Computed values

1. CsCNS (No. 62), +0.5% biaxial strain in the (001) plane: PBE+D3(BJ) electron effective mass m* 0.89 m0